Calculated properties

Compound, Symmetry, Theory, Result
cadmium selenite, "Pnma, orthorhombic", r2SCAN shifted to the HSE06 gap, refractive index at long wavelengths 1.97; electronic permittivity 3.88; refractive index at 589 nm 2.01; birefringence at long wavelengths 0.128; birefringence at 589 nm 0.136; Abbe number 33
Cs3InS3, C2/m, r2SCAN+rVV10 shifted to the HSE06 gap, refractive index at long wavelengths 1.95; electronic permittivity 3.79; refractive index at 589 nm 2.02; birefringence at long wavelengths 0.074; birefringence at 589 nm 0.090; Abbe number 18
NpYBa2S6, "P21/c, monoclinic", r2SCAN+rVV10 shifted to the HSE06 gap, refractive index at long wavelengths 2.52; electronic permittivity 6.35; refractive index at 589 nm 3.01; birefringence at long wavelengths 0.031; birefringence at 589 nm 0.157; onset of direct absorption at 1 per μm 1.80 eV
RhMnKCl6, "P312, trigonal", r2SCAN+U+rVV10 shifted to the HSE06 gap, refractive index at long wavelengths 1.85; electronic permittivity 3.41; refractive index at 589 nm 1.90; birefringence at long wavelengths 0.045; birefringence at 589 nm 0.059; Abbe number 19
YLi2AsO, "P4/mmm, tetragonal", r2SCAN shifted to the HSE06 gap, refractive index at long wavelengths 3.72; electronic permittivity 13.9; refractive index at 589 nm 2.69; birefringence at long wavelengths 1.740; birefringence at 589 nm 0.059; onset of direct absorption at 1 per μm 0.47 eV
PbLiCsSe2, "C2/m, monoclinic", r2SCAN+rVV10 shifted to the HSE06 gap, refractive index at long wavelengths 2.32; electronic permittivity 5.37; refractive index at 589 nm 2.55; birefringence at long wavelengths 0.096; birefringence at 589 nm 0.223; onset of direct absorption at 1 per μm 2.32 eV
SnBiCsTe3, "P21/m, monoclinic", r2SCAN+rVV10 shifted to the HSE06 gap, refractive index at long wavelengths 3.37; electronic permittivity 11.3; refractive index at 589 nm 3.74; birefringence at long wavelengths 0.767; birefringence at 589 nm 0.688; onset of direct absorption at 1 per μm 1.30 eV
C14H15Cl2NS, "P-1, triclinic", r2SCAN+rVV10 shifted to the HSE06 gap, refractive index at long wavelengths 1.77; electronic permittivity 3.13; refractive index at 589 nm 1.81; birefringence at long wavelengths 0.219; birefringence at 589 nm 0.243; Abbe number 28
MnGdTlSe3, "Cmcm, orthorhombic", r2SCAN+rVV10 shifted to the HSE06 gap, refractive index at long wavelengths 2.64; electronic permittivity 6.99; refractive index at 589 nm 2.90; birefringence at long wavelengths 0.122; birefringence at 589 nm 0.176; onset of direct absorption at 1 per μm 2.66 eV
BiSr2RbO5, "Immm, orthorhombic", r2SCAN shifted to the HSE06 gap, refractive index at long wavelengths 1.91; electronic permittivity 3.63; refractive index at 589 nm 1.96; birefringence at long wavelengths 0.075; birefringence at 589 nm 0.082; Abbe number 19
NiNa2Si4O10, "P-1, triclinic", r2SCAN+U shifted to the HSE06 gap, refractive index at long wavelengths 1.57; electronic permittivity 2.45; refractive index at 589 nm 1.58; birefringence at long wavelengths 0.016; birefringence at 589 nm 0.017; Abbe number 64
Mo5PaO16, "P2, monoclinic", r2SCAN+U shifted to the HSE06 gap, refractive index at long wavelengths 2.47; electronic permittivity 6.09; refractive index at 589 nm 3.10; birefringence at long wavelengths 0.215; birefringence at 589 nm 1.321; onset of direct absorption at 1 per μm 1.92 eV
Ag6BrF7, "R3, rhombohedral", r2SCAN shifted to the HSE06 gap, refractive index at long wavelengths 6.94; electronic permittivity 48.2; refractive index at 589 nm 1.00; birefringence at long wavelengths 5.232; birefringence at 589 nm 0.705; onset of direct absorption at 1 per μm 0.30 eV
C8H5ClO3, "P21/c, monoclinic", r2SCAN+rVV10 shifted to the HSE06 gap, refractive index at long wavelengths 1.88; electronic permittivity 3.54; refractive index at 589 nm 1.97; birefringence at long wavelengths 0.261; birefringence at 589 nm 0.292; Abbe number 11
In5Cl9, "R-3c, rhombohedral", r2SCAN+rVV10 shifted to the HSE06 gap, refractive index at long wavelengths 2.04; electronic permittivity 4.15; refractive index at 589 nm 2.11; birefringence at long wavelengths 0.013; birefringence at 589 nm 0.011; Abbe number 19
MnCoCa3O6, "C2/c, monoclinic", r2SCAN+U shifted to the HSE06 gap, refractive index at long wavelengths 2.08; electronic permittivity 4.34; refractive index at 589 nm 2.15; birefringence at long wavelengths 0.080; birefringence at 589 nm 0.093; Abbe number 21
C5H5Br2N, "Pca21, orthorhombic", r2SCAN+rVV10 shifted to the HSE06 gap, refractive index at long wavelengths 1.85; electronic permittivity 3.41; refractive index at 589 nm 1.91; birefringence at long wavelengths 0.292; birefringence at 589 nm 0.343; Abbe number 19
CoAg2I4, "I-42m, tetragonal", r2SCAN+U+rVV10 shifted to the HSE06 gap, refractive index at long wavelengths 2.11; electronic permittivity 4.47; refractive index at 589 nm 2.22; birefringence at long wavelengths 0.008; birefringence at 589 nm 0.019; Abbe number 11
AlYBa2Te5, "Cmc21, orthorhombic", r2SCAN+rVV10 shifted to the HSE06 gap, refractive index at long wavelengths 2.63; electronic permittivity 6.89; refractive index at 589 nm 2.93; birefringence at long wavelengths 0.065; birefringence at 589 nm 0.159; onset of direct absorption at 1 per μm 1.98 eV
Rh2TaYSb2, "Pmn21, orthorhombic", r2SCAN shifted to the HSE06 gap, refractive index at long wavelengths 3.90; electronic permittivity 15.2; refractive index at 589 nm 5.18; birefringence at long wavelengths 0.034; birefringence at 589 nm 0.256; onset of direct absorption at 1 per μm 1.77 eV
Np2TlRb3S6, "C2/m, monoclinic", r2SCAN+rVV10 shifted to the HSE06 gap, refractive index at long wavelengths 2.34; electronic permittivity 5.48; refractive index at 589 nm 2.58; birefringence at long wavelengths 0.325; birefringence at 589 nm 0.522; onset of direct absorption at 1 per μm 1.77 eV
C10H13BiI2O2, "C2/c, monoclinic", r2SCAN+rVV10 shifted to the HSE06 gap, refractive index at long wavelengths 1.95; electronic permittivity 3.81; refractive index at 589 nm 2.04; birefringence at long wavelengths 0.218; birefringence at 589 nm 0.298; Abbe number 14
Pr2Pd2O5, P42/m, r2SCAN shifted to the HSE06 gap, refractive index at long wavelengths 2.42; electronic permittivity 5.84; refractive index at 589 nm 2.55; birefringence at long wavelengths 0.209; birefringence at 589 nm 0.284; Abbe number 13
PdHgRb2F6, "Fm-3m, cubic", r2SCAN shifted to the HSE06 gap, refractive index at long wavelengths 1.74; electronic permittivity 3.04; refractive index at 589 nm 1.83; onset of direct absorption at 1 per μm 2.91 eV; theoretical onset above band gap 0.51 eV; onset of direct absorption at 10 per μm 3.25 eV
Ca(OH)I, C2/m, r2SCAN+rVV10 shifted to the HSE06 gap, refractive index at long wavelengths 1.88; electronic permittivity 3.53; refractive index at 589 nm 1.92; birefringence at long wavelengths 0.032; birefringence at 589 nm 0.034; Abbe number 29
NaUSn2S6, R3, r2SCAN+rVV10 shifted to the HSE06 gap, refractive index at long wavelengths 3.09; electronic permittivity 9.57; refractive index at 589 nm 3.11; birefringence at long wavelengths 0.110; birefringence at 589 nm 0.088; onset of direct absorption at 1 per μm 1.13 eV
LaBaSb2Te6, "P21/c, monoclinic", r2SCAN+rVV10 shifted to the HSE06 gap, refractive index at long wavelengths 4.44; electronic permittivity 19.7; refractive index at 589 nm 4.17; birefringence at long wavelengths 1.415; birefringence at 589 nm 1.123; onset of direct absorption at 1 per μm 0.93 eV
C8H12N6O3, "P-1, triclinic", r2SCAN+rVV10 shifted to the HSE06 gap, refractive index at long wavelengths 1.71; electronic permittivity 2.93; refractive index at 589 nm 1.75; birefringence at long wavelengths 0.216; birefringence at 589 nm 0.249; Abbe number 27
MnOsSb2O6, P21/c, r2SCAN+U shifted to the HSE06 gap, refractive index at long wavelengths 2.62; electronic permittivity 6.85; refractive index at 589 nm 2.60; birefringence at long wavelengths 0.151; birefringence at 589 nm 0.110; onset of direct absorption at 1 per μm 1.63 eV
C9H6Br3N, "P-1, triclinic", r2SCAN+rVV10 shifted to the HSE06 gap, refractive index at long wavelengths 1.90; electronic permittivity 3.60; refractive index at 589 nm 1.96; birefringence at long wavelengths 0.502; birefringence at 589 nm 0.581; Abbe number 18
Mn2AgCl8, "P-1, triclinic", r2SCAN+U+rVV10 shifted to the HSE06 gap, refractive index at long wavelengths 2.32; electronic permittivity 5.37; refractive index at 589 nm 1.96; birefringence at long wavelengths 0.937; birefringence at 589 nm 0.775; onset of direct absorption at 1 per μm 1.47 eV
LiAcPuO6, P312, r2SCAN shifted to the HSE06 gap, refractive index at long wavelengths 2.22; electronic permittivity 4.92; refractive index at 589 nm 2.44; birefringence at long wavelengths 0.038; birefringence at 589 nm 0.126; onset of direct absorption at 1 per μm 2.19 eV